Computed values

When a defect pair of a La-for-Al substitution and a Ga-for-Al substitution in α-Al2O3 (charge +2, spin 1, about C1 symmetry, nucleus: La with 10 O at 2.14 to 3.01 Å, part of the defect, 4.19 Å from the atom with the most spin) is calculated with DD-PBE0 on HSE06 geometries (remark: the isotropic part lacks core polarization), the A_iso(¹³⁹La) is 64.2 MHz and the anisotropic ¹³⁹La hyperfine coupling constant b (A∥ = a + 2b) is 19.0 MHz.
When an Y-for-La substitution in hexagonal La2O3 (charge +1, spin 1/2, about C1 symmetry, nucleus: La with 7 O at 2.30 to 2.85 Å, 2.85 Å from the atom with the most spin) is calculated with DD-PBE0 on HSE06 geometries (remark: the isotropic part lacks core polarization), the A_iso(¹³⁹La) is -22.8 MHz and the anisotropic ¹³⁹La hyperfine coupling constant b (A∥ = a + 2b) is 8.80 MHz.
We ran DD-PBE0 on HSE06 geometries on a defect pair of the O vacancy and a La-for-Zr substitution in zircon-type ZrSiO4 (charge 0, spin 1/2, about Cs symmetry, nucleus: La with 7 O at 2.31 to 2.45 Å, part of the defect, 3.62 Å from the atom with the most spin) (remark: this charge is never the stable one; the isotropic part lacks core polarization) and found that its A_iso(¹³⁹La) is 104 MHz and its anisotropic ¹³⁹La hyperfine coupling constant b (A∥ = a + 2b) is 26.0 MHz.